Calculated properties

At the DFT (r2SCAN) level, NbN in Fm-3m (in uniaxial strain normal to (100), lateral lattice held) (remark: in r2SCAN the structure is unstable, or nearly so, even before it's strained) shows a longitudinal modulus (at small strain) of 694 GPa.